{"compound": "GaN", "space_group": "P63mc", "system": "interstitial nickel at an undissociated basal-plane screw dislocation, Burgers vector 1/3⟨11-20⟩, line along ⟨11-20⟩, core structure: shuffle set, in the middle of a six-membered ring, one defect per 12.7 Å of line", "method": "r2SCAN meta-GGA", "Ni nearest-neighbour distance at the dislocation core (q = +1) [Å]": 1.86, "Löwdin charge on Ni at the dislocation core in charge state +1 [e]": 0.90, "m_Hirshfeld(Ni) at the dislocation core, q = +1 [Bohr magnetons]": 0.64, "distance r from the core center, most stable site, charge state +1 [Å]": 0.5, "ΔV/V (Voronoi) of its most favorable site in the clean core (q = +1) [%]": 1.4}
{"compound": "GaP", "space_group": "F-43m", "system": "Ni_Ga at the Ga core of the 30° Shockley partial dislocation, Burgers vector 1/6⟨112⟩, line along ⟨110⟩, glide plane (111), core structure: glide set, with its core atoms paired along the line, one defect per 15.4 Å of line", "method": "r2SCAN meta-GGA", "nearest-neighbour distance of Ni in the bulk, charge state -1 [Å]": 2.27, "net charge on the nickel atom from Löwdin population analysis, for the bulk defect with total charge -1 [e]": 0.83, "Hirshfeld magnetic moment of Ni in the bulk in charge state -1 [Bohr magnetons]": 1.23}